At the r²SCAN+D3(BJ) level, InB$_3$N$_2$P$_2$ (P2$_1$/m) shows an average bond length from In to its 3 closest atoms of 2.086 Å.
At the r²SCAN+D3(BJ) level, AlInB6N4P4 (Pm) shows an average bond length from In to its 3 closest atoms of 2.075 Å and an average bond length from Al to its 3 closest atoms of 1.951 Å.